At the HSE06, on the structure from r2SCAN level, AlHgF$_4$ [P$\bar{1}$] shows an electronic permittivity in HSE06 of 2.47.
At the HSE06, on the structure from r2SCAN+rVV10 level, YLiF$_4$ [I4$_1$/a] shows an electronic permittivity in HSE06 of 2.18.
At the HSE06, on the structure from r2SCAN level, SnZrO$_3$ [R3m] shows an electronic permittivity in HSE06 of 5.03.
According to HSE06, on the structure from r2SCAN, K4Ba5W7O28 [P-4] has an electronic permittivity in HSE06 of 2.89.
According to HSE06, on the structure from r2SCAN, β-GaNaO$_2$ has an electronic permittivity in HSE06 of 2.76.
According to HSE06, on the structure from r2SCAN, AuNaF$_4$ [I4/mcm] has an electronic permittivity in HSE06 of 2.38.
According to HSE06, on the structure from r2SCAN, Li2HfF6 [P-31m] has an electronic permittivity in HSE06 of 2.16.
At the HSE06, on the structure from r2SCAN level, Be$_2$La$_2$O$_5$ [C2/c] shows an electronic permittivity in HSE06 of 3.98.
At the HSE06, on the structure from r2SCAN+rVV10 level, RbCl$_3$ [R$\bar{3}$m] shows an electronic permittivity in HSE06 of 3.28.
According to HSE06, on the structure from r2SCAN+rVV10, Ga$_2$CaCl$_6$ [R$\bar{3}$] has an electronic permittivity in HSE06 of 2.83.
At the HSE06, on the structure from r2SCAN level, LiRbGeF$_6$ [F$\bar{4}$3m] shows an electronic permittivity in HSE06 of 1.95.
At the HSE06, on the structure from r2SCAN level, Ca$_2$Na$_3$SbO$_6$ [C2/m] shows an electronic permittivity in HSE06 of 2.98.
According to HSE06, on the structure from r2SCAN+rVV10, GaBi$_8$B$_{23}$S$_{48}$ [P1] has an electronic permittivity in HSE06 of 5.17.
At the HSE06, on the structure from r2SCAN level, AgLiF$_4$ [C2/m] shows an electronic permittivity in HSE06 of 2.71.
According to HSE06, on the structure from r2SCAN+rVV10, ZrNBr [I-4m2] has an electronic permittivity in HSE06 of 4.93.
According to HSE06, on the structure from r2SCAN, K$_2$ZnN$_{12}$ [I$\bar{4}$2m] has an electronic permittivity in HSE06 of 2.38.
According to HSE06, on the structure from r2SCAN, AgC$_2$O$_2$ [C2/m] has an electronic permittivity in HSE06 of 3.64.
According to HSE06, on the structure from r2SCAN, K2Hf(BO3)2 [R-3m] has an electronic permittivity in HSE06 of 2.85.
According to HSE06, on the structure from r2SCAN, NaScSe$_2$O$_6$ [Pnma] has an electronic permittivity in HSE06 of 3.10.
According to HSE06, on the structure from r2SCAN, NaCdS$_3$C$_3$N$_3$ [P6$_3$/m] has an electronic permittivity in HSE06 of 2.30.
According to HSE06, on the structure from r2SCAN, ZrLuF$_7$ [P2$_1$] has an electronic permittivity in HSE06 of 2.18.
According to HSE06, on the structure from r2SCAN, CaCl$_2$O$_4$ [C2] has an electronic permittivity in HSE06 of 2.53.
According to HSE06, on the structure from r2SCAN+rVV10, NaAuSe [Cmme] has an electronic permittivity in HSE06 of 5.08.
At the HSE06, on the structure from r2SCAN+rVV10 level, Hg$_5$Ca$_7$O$_6$Br$_{12}$ [Pm] shows an electronic permittivity in HSE06 of 3.59.